Calculated properties

gas-phase oxidative addition Mo(EtCp)2 + CH3CH2I → Mo(C2H5)(EtCp)2I; PBE0-D3(BJ)//ωB97X-D3(BJ) (remark: the same calculation in ωB97M-V missed its lab check on transition metals' reaction enthalpies); ΔH<sub>rxn</sub> at 298 K: -155.1 kJ/mol
amorphous In-Zn-O with In:Zn = 1:1, O atom (bonded to 3 In; 3.69 Å from the defect) at interstitial H (charge -1; as H on metal; nearest metals In at 1.8 Å, In at 2.7 Å, Zn at 2.9 Å, In at 2.9 Å and Zn at 3.5 Å); LAK on r2SCAN geometries (remark: such values missed their lab check; a learned potential made the glass; the structure isn't a minimum in HSE06; usually not the lowest form at this charge); ¹⁷O QCC (C_Q): 5.32 MHz
H<sub>3</sub>PO<sub>4</sub>-promoted Si–N hydrolysis of the silicon nitride model cluster SiF<sub>3</sub>-NHSiF<sub>3</sub> in water, extra explicit waters: 3, etchant: 1 M, mechanism: associative, path: alternative to the lowest found; PBE0-D3(BJ)/SMD//B3LYP-D4 (remark: this method missed its lab check; rough, as a constrained structure stands in for a saddle; ωB97M-V's Si-N barriers are far below those from measured etch rates); Gibbs free energy of activation ΔG‡ at 25 °C for the greatest climb from the reactants or any previously reached minimum: 29.4 kJ/mol
monoclinic HfO<sub>2</sub> in P2<sub>1</sub>/c, No. 14, vacancy–W defect pair (V<sub>O</sub>–W<sub>Hf</sub>), O site surrounded by 4 Hf atoms averaging 2.20 Å away, m<sub>tot</sub>(q = 0) = 2 μB, m<sub>tot</sub>(q = -1) = 3 μB, q = -1 not in its ground-state configuration; r²SCAN (remark: from an extrapolated curve; such values missed their lab check); structural relaxation energy of the q = -1 state from the atomic positions of the q = 0 state: 0.69 eV; S<sub>HR</sub> in charge state -1, from the geometry of charge state 0: 20
bare Ir(111), N atom (in C2H6N; bonded to 2 C, and to Ir of the surface) of the adsorbed product of the step Ti(NMe2)3* → Ti(NMe2)2* + NMe2* (earlier: Ti(NMe2)4 dissociates at its bond to NMe2), coverage 0.98 per nm²; r2SCAN ΔSCF on r2SCAN+rVV10 geometries (remark: its lab check passed, but had no case like this; the product may have lower forms); N 1s binding energy (referenced to the Fermi level, calibrated to one measured line): 397.35 eV
formation of Ni* and cyclo[CCHCHCHCH]* from Ni(cyclo[CCHCHCHCH])* on the NiAl(100) surface terminated by Al atoms; r2SCAN+rVV10//rev-vdW-DF2 (remark: the same calculation in rev-vdW-DF2 missed its lab check; the saddle has no imaginary mode on a rigid slab); E<sub>a</sub> from the adsorbed reactant: 0.61 eV
gaseous SiCl3(hmds), name: (bis(trimethylsilyl)amino)trichlorosilane; ωB97M-V//ωB97X-D3(BJ); energy change of the cation on relaxation from the neutral geometry: -0.57 eV
surface-hydroxylated m-ZrO<sub>2</sub>(-111) (4.5 OH_br/nm²), intact adsorbed SiHMe3, adsorbed at a surface density of 0.75 × 10¹⁴ per cm²; r2SCAN on r2SCAN+rVV10 geometries; adsorbate-induced vacuum level shift relative to the adsorbate-free surface: -0.33 eV
CuAl2 in I4/mcm, randomly placed Ta atoms on Al sites, 2.9 per 100 lattice sites, or 4% of the Al sites, atoms at rest, averaged over directions; PBEsol + Kubo-Greenwood; ρ<sub>0</sub>: 39.3 μΩ cm; ρ<sub>res</sub>/c (c = defect concentration): 14 μΩ cm per % of sites
a-InGaZnO (In:Ga:Zn = 5:1:6), O atom (neighbours Zn at 1.88 Å (which has 3 O), In at 2.04 Å (3 O), In at 2.15 Å (6 O); 2.84 Å from the defect) at an O vacancy holding one H (charge 0; as H on metal; the missing O was bonded to 1 In, 1 Ga and 1 Zn; nearest metals Ga at 2.0 Å, In at 2.1 Å, Zn at 2.5 Å, Zn at 3.3 Å and Zn at 3.7 Å); LAK on r2SCAN geometries (remark: a learned potential made the glass; it may ionize in a larger cell; this form is never the stable one in HSE06); local s spin magnetization inside the PAW sphere: 0.003 electrons; atomic p spin population (PAW sphere): 0.055 electrons
NiSi2 in Fm-3m, dissolved Ag, rich limits set by the pure elements or spontaneous vacancies, ignoring other compounds; RPBE on r2SCAN geometries (remark: not checked against measurements); Ni-rich equilibrium activation enthalpy of interstitial diffusion, with its most stable site as the zero of energy: 4.77 eV; Si-rich equilibrium activation enthalpy of interstitial diffusion, with its most stable site as the zero of energy: 4.30 eV
BH(CH<sub>3</sub>)<sub>2</sub> + SiH<sub>4</sub> → BH<sub>2</sub>CH<sub>3</sub> + SiH<sub>3</sub>CH<sub>3</sub> (gas-phase ligand exchange); CCSD(T)//ωB97X-D3(BJ) (remark: not checked against measurements); ΔH<sub>rxn</sub> at 298 K: 13.9 kJ/mol